{"formula": "Ru(0001), with a full layer of H in fcc hollows", "case": "surface Ru atom (bonded to 2 H and 9 Ru; level with the adsorbate-free surface's top heavy atom; one of 3 alike) beside reacted NEt3 (turned into C6H16N (with H from the slab, with no bond to the surface)), coverage 0.99 per nm²", "xc": "r²SCAN on r²SCAN+rVV10 geometries", "remark": "other products may be lower", "Bader charge on Ru in the ground state [e]": 0.09, "Bader atomic charge q(Ru) in the core-hole final state, hole charge counted [e]": -0.21}